Simulation summary

InGaZnO4 with an amorphous structure, O atom (bonded to 2 Ga and 1 Zn; 2.79 Å from the defect) at an O vacancy holding one H (charge +1; as H on metal; the missing O was bonded to 3 In and 1 Ga; nearest metals In at 2.1 Å, In at 2.2 Å, Ga at 2.3 Å, In at 2.3 Å and Ga at 3.3 Å); r2SCAN meta-GGA (remark: such values missed their lab check; a learned potential made the glass); ¹⁷O quadrupole coupling constant (C_Q) 5.49 MHz; asymmetry η_Q of the quadrupole coupling tensor 0.60
amorphous In-Ga-Zn oxide (In:Ga:Zn = 3:2:1), O atom (of a hydroxyl; neighbours Ga at 1.87 Å (which has 4 O), In at 2.07 Å (6 O); H at 1.019 Å; 1.02 Å from the defect) at interstitial H (charge +1; as a hydroxyl; nearest metals Ga at 2.4 Å, In at 2.6 Å, In at 2.9 Å, In at 2.9 Å and In at 3.1 Å); r2SCAN meta-GGA (remark: such values missed their lab check; a learned potential made the glass; includes a lasting rearrangement of the glass); ¹⁷O quadrupole coupling constant (C_Q) 5.27 MHz; asymmetry η_Q of the quadrupole coupling tensor 0.54
amorphous In-Ga-Zn oxide (In:Ga:Zn = 1:1:2), O atom (bonded to 1 In, 2 Ga and 1 Zn; 3.41 Å from the defect) at an O vacancy (charge 0; the missing O was bonded to 2 In and 1 Ga; nearest metals In at 2.0 Å, In at 2.4 Å, Ga at 2.6 Å, Zn at 3.1 Å and In at 3.8 Å); r2SCAN meta-GGA (remark: such values missed their lab check; a learned potential made the glass); ¹⁷O quadrupole coupling constant (C_Q) 2.49 MHz; asymmetry η_Q of the quadrupole coupling tensor 0.48
a-InGaZnO (In:Ga:Zn = 4:2:3), O atom (bonded to 3 In and 1 Zn; 2.87 Å from the defect) at an O vacancy holding two H (charge +2; as one H on metal and a hydroxyl; the missing O was bonded to 2 In and 2 Ga; nearest metals Ga at 1.8 Å, Ga at 2.2 Å, In at 2.4 Å, In at 2.5 Å and Zn at 3.5 Å); LAK on r2SCAN geometries (remark: such values missed their lab check; a learned potential made the glass); ¹⁷O quadrupole coupling constant (C_Q) -2.06 MHz
amorphous In-Ga-Zn oxide (In:Ga:Zn = 5:1:6), O atom (bonded to 3 Zn at 1.87 to 1.93 Å), defect-free, quenched sample 3; r2SCAN meta-GGA (remark: such values missed their lab check; a learned potential made the glass); ¹⁷O quadrupole coupling constant (C_Q) -2.54 MHz; asymmetry η_Q of the quadrupole coupling tensor 0.80
amorphous Ga2O3, O atom (bonded to 3 Ga at 1.84 to 1.87 Å), defect-free, quenched sample 3; r2SCAN meta-GGA (remark: such values missed their lab check; a learned potential made the glass); ¹⁷O quadrupole coupling constant (C_Q) 5.80 MHz; asymmetry η_Q of the quadrupole coupling tensor 0.32